First-principles data

compound; symmetry; system; method; result; lab value
Li2CaRh2Ga2(10-17); R-3m; -; r²SCAN+rVV10; work function φ 3.00 eV; -
Mg6Zn5In2Sb2O18F2(110); I-4; -; r²SCAN; γ_surf 1.47 J m-2; -
V12Co8ZnSi3; R-3m; -; r²SCAN; "shear modulus G 90 GPa; Young's modulus (Y) 236 GPa"; -
Pb3Zr6N4; P-6m2; (0001) surface; r²SCAN; work function φ 4.67 eV; -
PdTe5; P2/m; -; r²SCAN+rVV10; formation energy from the elements -0.14 eV/atom; -
V2S5; P-3m1; -; r²SCAN+rVV10; "density 3.12 g/cm^3; decomposition energy (negative if stable) 181 meV atom⁻¹; cohesion energy 4.35 eV/atom; electronic density of states at the Fermi level N(E_F) 0.24 per eV per atom"; V2S5 (phase not stated): density 3 g/cm³ (288 to 298 K)
Cd2BeSe3; Cmc2_1; -; HSE06; theoretical band gap 2.38 eV; -
Li2SrGe; Pmmn; -; r²SCAN; "shear modulus G 20 GPa; Young's modulus (Y) 49 GPa"; -